Calculations on the In atom at the Σ3 twist boundary on the (110) plane of bcc Mo (0.84 nm² per solute atom) with r2SCAN (remark: not checked against measurements) yield a free-surface segregation energy from a substitutional site in bulk Mo (negative if bound) (solute left where the cleavage finds it) of -2.18 eV.